Calculated properties

| Formula | Space group | Functional | Result |
|---|---|---|---|
| Co$_{2}$FeGeO$_{6}$ | R3 | r2SCAN+U | mean Bader effective charge Q$_{B}$ of Co 1.47 e; mean Bader effective charge Q$_{B}$ of Fe 1.93 e; mean Bader effective charge Q$_{B}$ of Ge 2.52 e; mean Bader effective charge Q$_{B}$ of O -1.23 e |
| CrRe$_{3}$Sc$_{2}$ | R$\bar{3}$m | DFT (r2SCAN) | mean Bader effective charge Q$_{B}$ of Sc 1.56 e; mean Bader effective charge Q$_{B}$ of Cr 0.27 e; mean Bader effective charge Q$_{B}$ of Re -1.13 e |
| Cu$_{3}$O$_{12}$Rh$_{4}$Y | Im$\bar{3}$ | r2SCAN+U | mean Bader effective charge Q$_{B}$ of Y 2.26 e; mean Bader effective charge Q$_{B}$ of Cu 1.20 e; mean Bader effective charge Q$_{B}$ of Rh 1.60 e; mean Bader effective charge Q$_{B}$ of O -1.02 e |
| Ta2WMn | Pmma | DFT (r2SCAN) | mean Bader effective charge Q$_{B}$ of Ta 0.71 e; mean Bader effective charge Q$_{B}$ of W -0.79 e; mean Bader effective charge Q$_{B}$ of Mn -0.64 e |
| C$_{3}$In$_{3}$Nb$_{4}$Zr$_{2}$ | C2/c | DFT (r2SCAN) | mean Bader effective charge Q$_{B}$ of Zr 1.59 e; mean Bader effective charge Q$_{B}$ of Nb 1.19 e; mean Bader effective charge Q$_{B}$ of In -0.67 e; mean Bader effective charge Q$_{B}$ of C -1.97 e |
| TiNbAlC | P-6m2 | DFT (r2SCAN) | mean Bader effective charge Q$_{B}$ of Ti 1.45 e; mean Bader effective charge Q$_{B}$ of Nb 1.06 e; mean Bader effective charge Q$_{B}$ of Al -0.57 e; mean Bader effective charge Q$_{B}$ of C -1.93 e |
| Ba$_{2}$Fe$_{4}$O$_{11}$Sr$_{2}$ | Cmmm | r2SCAN+U | mean Bader effective charge Q$_{B}$ of Ba 1.57 e; mean Bader effective charge Q$_{B}$ of Sr 1.62 e; mean Bader effective charge Q$_{B}$ of Fe 1.87 e; mean Bader effective charge Q$_{B}$ of O -1.26 e |
| B$_{3}$CrV | Cmcm | DFT (r2SCAN) | mean Bader effective charge Q$_{B}$ of V 1.32 e; mean Bader effective charge Q$_{B}$ of Cr 0.86 e; mean Bader effective charge Q$_{B}$ of B -0.73 e |
| La$_{4}$S$_{2}$SbTe | Imma | r2SCAN+rVV10 | mean Bader effective charge Q$_{B}$ of La 1.54 e; mean Bader effective charge Q$_{B}$ of Sb -1.66 e; mean Bader effective charge Q$_{B}$ of Te -1.37 e; mean Bader effective charge Q$_{B}$ of S -1.57 e |
| Lu$_{2}$Zn$_{17}$ | R$\bar{3}$m | DFT (r2SCAN) | mean Bader effective charge Q$_{B}$ of Lu 1.59 e; mean Bader effective charge Q$_{B}$ of Zn -0.19 e |
| Ba$_{5}$Cu$_{2}$In | I4/mcm | DFT (r2SCAN) | mean Bader effective charge Q$_{B}$ of Ba 0.93 e; mean Bader effective charge Q$_{B}$ of Cu -1.25 e; mean Bader effective charge Q$_{B}$ of In -2.15 e |
| CuIn$_{2}$NaTe$_{4}$ | I$\bar{4}$ | r2SCAN+rVV10 | mean Bader effective charge Q$_{B}$ of Na 0.81 e; mean Bader effective charge Q$_{B}$ of Cu 0.25 e; mean Bader effective charge Q$_{B}$ of In 0.82 e; mean Bader effective charge Q$_{B}$ of Te -0.68 e |